{"formula": "Pt2CuAu", "sg": "R-3m", "xc": "r²SCAN", "absorption cross section per unit volume of a small sphere in water from 400 to 700 nm [μm²/μm³]": 18, "absorption cross section per unit volume of a small sphere in water from 700 to 1350 nm [μm²/μm³]": 3.8}
{"formula": "rhombohedral Zn", "sg": "R3̄m, no. 166", "xc": "r²SCAN", "intraband plasma frequency [eV]": 8.91, "RMS Fermi velocity [×10⁵ m/s]": 15.4, "ρλ [×10⁻¹⁶ Ω m²]": 9.85, "minimum plasma frequency [eV]": 8.24, "Drude plasma energy (maximum over directions) [eV]": 10.11, "ρλ product along the best axis [×10⁻¹⁶ Ω m²]": 8.41, "lab value": "Zn (P63/mmc): plasma energy = 10 eV"}